Computed values

A Zn atom (bonded to 4 O; to 5 O without the defect; 2.38 Å from the defect) at an O vacancy (charge +2; the missing O was bonded to 2 In, 1 Ga and 1 Zn; nearest metals Ga at 2.2 Å, Zn at 2.4 Å, In at 2.4 Å, In at 3.0 Å and Zn at 3.4 Å) in am-InGaZnO4 was studied in HSE06 on r2SCAN geometries (remark: such values missed their lab check; a learned potential made the glass), where its quadrupole coupling C_Q of ⁶⁷Zn equals -20.9 MHz.